Computed values

Within PBE0@PBE, AgLi$_{7}$O$_{4}$ (R$\bar{3}$m) is found to have a calculated smallest direct gap of 4.837 eV.